[DFT-r2SCAN] CsMg4P2As [P4/mmm, tetragonal]: lowest optical-branch frequency at the BZ center (negative for an imaginary mode) = 40.52 cm⁻¹, mean κ_lat (T = 300 K) = 3.144 W m-1 K-1, phonon thermal conductivity perpendicular to the c-axis at 300 K = 4.260 W m-1 K-1, lattice thermal conductivity in the c direction at 300 K = 0.911 W m-1 K-1, isotropic average of the lattice thermal conductivity tensor at 300 K in the absence of isotopic disorder = 3.211 W m-1 K-1
[DFT-HSE06] Sc3SbTe2 [Immm, orthorhombic]: lowest optical-branch frequency at the BZ center (negative for an imaginary mode) = 52.22 cm⁻¹